DFT results

* bare Rh(111) slab, Co atom (bonded to H and 4 C, and to 3 Rh of the surface) of intact adsorbed CoCp2, at a coverage of 1.01/nm²: PBEsol ΔSCF on r²SCAN+rVV10 geometries (remark: not checked against measurements; partly dissociated, with a bond stretched by over 18%; includes a rearrangement of the slab; about the mean of a spin-split line; less sure for a transition metal in a compound) core-level Co 2p3/2 binding-energy shift (relative to Co bonded to 7 C in gaseous CoCp(CO)2, after adding the adsorbate-free surface's work function) -3.45 eV
* bare Ge(100), with buckled dimers (p(2×2)), Co atom (bonded to 5 C and Co) of intact adsorbed dicobalt hexacarbonyl tert-butylacetylene, coverage 0.78 per nm²: HSE06 ΔSCF on r²SCAN+rVV10 geometries (remark: not checked against measurements; partly dissociated, with a bond stretched by over 18%; less sure for a transition metal in a compound) core-level Co 2p3/2 binding-energy shift (relative to Co bonded to 5 C and Co in gaseous CCTBA) -1.17 eV
* bare Co(0001) slab, surface Co atom (bonded to 9 Co, and to In of the adsorbate; level with the adsorbate-free surface's top heavy atom; one of 2 alike) beside reacted InCl3 (split into In (on Co) and 3 × Cl (on Co)), at a coverage of 1.19/nm²: r²SCAN ΔSCF on r²SCAN+rVV10 geometries (remark: its lab check passed, but had no case like this; other products may be lower; about the mean of a spin-split line) ΔBE(Co 2p3/2) vs. the substrate peak -0.05 eV, initial-state term of ΔEB(Co 2p3/2) relative to the substrate line -0.13 eV, final-state contribution to the Co 2p3/2 core-level shift relative to the substrate peak 0.08 eV
* gaseous tricarbonyl(nitrosyl)cobalt (Co(CO)3(NO)), Co atom (bonded to N and 3 C), isolated molecule: all-electron r²SCAN ΔSCF on r²SCAN+rVV10 geometries (remark: less sure for a transition metal in a compound) Co 2p3/2 CLS vs. Co bonded to 7 C in the free CoCp(CO)2 molecule 1.24 eV
* CoSi2(111) (bare, Si-Co-Si termination), Co atom (bonded to 4 C and Co, and to Si of the surface) of intact adsorbed Co2(CO)8, at a coverage of 0.91/nm²: PBEsol ΔSCF on r²SCAN+rVV10 geometries (remark: its lab check passed, but had no case like this; at best metastable, as a reacted form is lower; less sure for a transition metal in a compound) ΔBE(Co 2p3/2) vs. the substrate peak 1.75 eV